Calculated properties

* bare TiN(100), surface Ti atom (bonded to 5 N, and to Cl of the adsorbate; 0.1 Å below the adsorbate-free surface's top heavy atom; one of 3 alike) beside intact adsorbed Si(nPr)Cl3, coverage 0.86 per nm²: PBEsol ΔSCF on r²SCAN+rVV10 geometries (remark: its lab check passed, but had no case like this; at best metastable, as a reacted form is lower; a bond of the surface opens) Ti 2p3/2 binding energy shift relative to the substrate peak 0.06 eV
* pristine anatase TiO2(101), surface Ti atom (bonded to 6 O; 1.4 Å below the surface's top heavy atom; one of 6 alike): PBEsol ΔSCF on r²SCAN+rVV10 geometries (remark: less sure for a transition metal in a compound) Ti 2p3/2 binding energy shift relative to the substrate peak 0.08 eV
* bare C54-TiSi2(001), surface Ti atom (bonded to 8 Si, and to Cl of the adsorbate; 0.1 Å above the adsorbate-free surface's top heavy atom) beside reacted Si2Cl6 (split into Cl2Si2 (on Si and Ti), 3 × Cl (on Ti) and Cl (on Si and Ti)), coverage 0.64 per nm²: PBEsol ΔSCF on r²SCAN+rVV10 geometries (remark: its lab check passed, but had no case like this; the thin slab distorts; the surface is metastable, as it has a lower form; other products may be lower) Ti 2p3/2 binding energy shift relative to the substrate peak 0.77 eV